Q: What does HSE06 give for TiVMoTe6 (space group Cm) (remark: doubtful: it includes the strain energy of another functional's geometry)?
A: The energy of mixing from V2MoTe6 and Ti2MoTe6 in the C2/m structure is 3.998 meV/atom.